Calculated properties

MS-B86bl gives CaZn2AlSi in I-4m2, tetragonal a density of states N(E) averaged over approximately EF ± 0.4 eV of 0.220 states/eV per atom.
PBEsol predicts that Si substituting for Pd in L12 FePd3 in Pm-3m (1 in 24) has a cell parameter a of 3.820 Å, a mean dopant-site bond length (CN = 12) of 2.669 Å and a ΔV_atom/V_atom of -0.504 %.
PBEsol gives Cs3NbPo4 in I-43m, cubic a V/N of 48 Å3/atom.
r2SCAN predicts that Ta4MoCr(110) surface in P4/mmm, tetragonal (6.7 Å thick layer) has a density of states N(E) averaged over approximately EF ± 0.2 eV of 1.107 states/eV per atom.